DFT-PBEsol predicts that Th3GeC2 [P63/mmc] (wavelength: 633, thickness: 10) has a minimum plasma energy over polarizations of 2.16 eV, a plasma frequency anisotropy ω_p,mid/ω_p,max along the principal axes of 1, a reflectance at 633 nm of 54 %, a Q_LSP (−ε′/ε″) at 633 nm of 0.09, a lightness in CIE L*a*b* colour space of 75 and an a* of 4.
DFT-r2SCAN gives Hf3Zr3IrAl2 [P-62m] a formation energy ΔE_cp relative to the most competing phases of 23 meV atom⁻¹ and a density of states at the Fermi energy of 1.02 per eV per atom.
DFT-r2SCAN predicts that 1T-VS2 (remark: the magnetic order is undecided) has a magnetic moment per atom of 0.33 μB per atom.
isotropic Eliashberg theory in PBEsol predicts that InP3 [R-3m] has a superconducting critical temperature T_c from the isotropic Eliashberg equations of 0.0 K.